DFT results

crystal; symmetry; method; total magnetic moment per atom [Bohr magnetons per atom]
TiCr2Ni9; P4/mmm; DFT-r2SCAN; 0.38
double perovskite Sr2GdIrO6; -; DFT-r2SCAN; 0.50
K3Ni2O4; P21/m; r²SCAN+U; 0.11
ScFeRh2Sb2; Pmn21; DFT-r2SCAN; 0.51